Computed values

ScAl in Pm$\bar{3}$m, no. 221, unsupported (100) film with a thickness of 0.84 nm, made, 5-atomic-layer slab, Al termination on both surfaces, 300 K, current ∥ [011] by PBEsol on rescaled r²SCAN geometries (remark: not checked against measurements) -> Sharvin conductance per width G$_{Sh}$/W at a Fermi-level offset of -0.2 eV 5.91 G₀/nm, Sharvin conductance per width G$_{Sh}$/W at a Fermi-level offset of -0.1 eV 6.10 G₀/nm, Sharvin conductance per width G$_{Sh}$/W at a Fermi-level offset of +0.1 eV 4.75 G₀/nm, Sharvin conductance per width G$_{Sh}$/W at a Fermi-level offset of +0.2 eV 3.99 G₀/nm
fluorinated monoclinic HfO$_2$($\bar{1}$11) surface (18.3 F/nm²), F atom (bonded to Si, and to Hf of the surface) of intact adsorbed SiF4, adsorbate coverage of 0.76 per nm² by r²SCAN ΔSCF on r²SCAN+rVV10 geometries (remark: its lab check passed, but had no case like this; the surface is metastable, as it has a lower form) -> F 1s core ionization energy (relative to the vacuum level of the surface with no adsorbate, calibrated using one experimental peak) 694.37 eV
shorted capacitor of polar (Pca21) Hf0.5Zr0.5O2 (001) on Ti-ended TiN(111) and under Au(111), 8 cation planes thick, ordered alloy, rock-salt TiN and fcc Au strained to fit the film, abrupt single-domain model, polarization counted from cubic fluorite, polarized away from the top interface, at the interface that the polarization points away from by r²SCAN+rVV10 (remark: not checked against measurements; the film became distorted at an interface; the film reconstructed here) -> 2D density of Hf(film)···Au(electrode) close contacts 3.8 per nm², shortest Hf(film)–Au(electrode) distance 3.56 Å, average contact length d$_{avg}$ from hafnium in the film to gold in the electrode 3.64 Å
reaction CH$_2$C(O)CHC(CH)O* + O* → CHC(O)CHC(CH)O* + OH* on the Ir(100) surface by rev-vdW-DF2 (remark: not checked against measurements) -> reaction energy with each species adsorbed separately -0.15 eV
TiSi$_2$ in Cmcm, no. 63, silicon vacancy migration, self diffusion, axis setting a<c<b, μ limits from the pure elements or spontaneous vacancy formation, excluding competing compounds by optB86b-vdW on r²SCAN geometries (remark: the same calculation in r2SCAN missed its lab check; diffusion in real samples may be far faster) -> Q with thermal equilibrium vacancies (Ti-rich limit) 0.74 eV, Q with thermal equilibrium vacancies (Si-rich limit) 1.59 eV
wurtzite GaN in P6$_3$mc, no. 186, complex of substitutional germanium on the gallium site and a native nitrogen interstitial, charge +1, spin 1/2, about C1 symmetry, nucleus: Ga with 4 N at 1.90 to 1.93 Å, 1.9 Å from the atom with the most spin by DD-PBE0 on HSE06 geometries (remark: the isotropic part lacks core polarization) -> isotropic hyperfine parameter a(⁶⁹Ga) 13.4 MHz, ⁶⁹Ga anisotropic hyperfine parameter b (A∥ = a + 2b) 9.59 MHz
slab model of the orthorhombic Pca21 ZrO$_2$ (011) surface (free-standing, 8 cation layers), polar axis along c, 3 O replaced by NH on each surface per 38 Å² cell by r²SCAN on r²SCAN+rVV10 geometries (remark: not checked against measurements; sensitive to the arrangement of H) -> vacuum level difference between the polar faces (positive minus negative) -0.46 eV
gaseous Si(OMe)3, name: trimethoxosilicon by G0W0@ωB97X-D3(BJ)//ωB97X-D3(BJ) (remark: not checked against measurements) -> electron binding energy of occupied level 1, numbered downward from the highest with degenerate levels taken together 8.0 eV, electron binding energy of occupied level 2, numbered downward from the highest with degenerate levels taken together 11.0 eV, electron binding energy of occupied level 3, numbered downward from the highest with degenerate levels taken together 11.8 eV, electron binding energy of occupied level 4, numbered downward from the highest with degenerate levels taken together 12.0 eV, electron binding energy of occupied level 5, numbered downward from the highest with degenerate levels taken together 12.3 eV, electron binding energy of occupied level 6, numbered downward from the highest with degenerate levels taken together 12.8 eV
bare wurtzite ZnO(10-10), F atom (in C5HF6O2; bonded to C; one of 6 alike) of reacted hexafluoroacetylacetone (enol) (split into C5HF6O2 (on Zn) and H (on O)), coverage 0.75 per nm² by r²SCAN ΔSCF on r²SCAN+rVV10 geometries (remark: not checked against measurements; other products may be lower) -> F 1s binding energy shift with respect to F bonded to C in Hhfac vapor, average of 6 like atoms -1.45 eV, initial-state part of the F 1s shift (relative to F bonded to C in gaseous Hhfac, a mean over 6 such atoms) -0.28 eV, final-state (screening) part of the F 1s shift (relative to F bonded to C in gaseous Hhfac, a mean over 6 such atoms) -1.17 eV
clean Al(111) single-crystal surface, ordered monolayer of the thiol C11H24S (R-SH → RS* + ½ H2, R = undecyl) by optB88-vdW on rev-vdW-DF2 geometries (remark: not checked against measurements; a thicker slab binds a little more weakly; a small difference, which magnifies errors) -> ΔE$_{rxn}$ per additional molecule for a coverage change from 3.63 to 4.15 nm⁻² (exothermic if negative) -2.3 eV, ΔE$_{rxn}$ per additional molecule for a coverage change from 4.15 to 4.84 nm⁻² (exothermic if negative) -2.2 eV
InGaZnO$_4$ in P2/m, no. 10, substitutional gold on the gallium site, Ga and Zn ordered in rows, charge -1, spin 1/2, about Cs symmetry, nucleus: Ga with 5 O at 1.91 to 1.97 Å, 3.12 Å from the atom with the most spin by r²SCAN on HSE06 geometries (remark: the isotropic part lacks core polarization; in a test radical the isotropic part was over 25% off the all-electron value) -> isotropic hyperfine parameter a(⁶⁹Ga) -26.0 MHz, ⁶⁹Ga anisotropic hyperfine parameter b (A∥ = a + 2b) 0.62 MHz
Ir substituting for one Mo atom at a depth of 1.2 Å in Si-terminated hexagonal MoSi$_2$(10$\bar{1}$1) by rev-vdW-DF2 (remark: this method missed its lab check on pure metals) -> energy to replace one molybdenum atom with iridium using the elemental solids as reservoirs -0.28 eV, segregation energy relative to the equivalent site 4.6 Å below the surface (negative if this site is favored) -0.91 eV
reaction AlH2(Me-amd)* → AlH(Me-amd)* + H* on Al-terminated Ni2Al3(10-11), Me-amd: N,N'-dimethylacetamidinate by rev-vdW-DF2 (remark: this method puts whole depositions too far uphill) -> reaction energy with each species adsorbed separately 0.00 eV
[Sb(H$_3$SiO$_4$)(OH)$_5$]− in water, octahedral, singlet, ligand bound by 1 O, protonated at O ×3; ligand, in any protonation state: silicate by B3LYP-D4/C-PCM with 12 explicit outer waters -> average distance between Sb and the ligand's coordinating O 2.036 Å, average Sb–OH bond length 2.018 Å, number of H-bonds donated by the solute to the outer waters 7, number of H-bonds accepted from outer-shell waters 9
3C-SiC in F$\bar{4}$3m, no. 216, substitutional iridium on the silicon site, μ$_{tot}$(q = +1) = 0 μB, μ$_{tot}$(q = 0) = 1 μB by DFT-r2SCAN (remark: this method missed its lab check) -> charge-state transition level (+1/0) referenced to the VBM 1.52 eV, donor ionization energy (+1/0) 0.21 eV
cubic Y2O3 in Ia-3, Ti on Y's site, charge +2, spin 1/2, on the Y site with 6 O at a mean 2.28 Å, about C1 symmetry, nucleus: Ti with 5 O at 1.85 to 2.13 Å, part of the defect, 2.93 Å from the atom with the most spin by PBEsol on HSE06 geometries -> net spin within the atom's Voronoi cell -0.013 electrons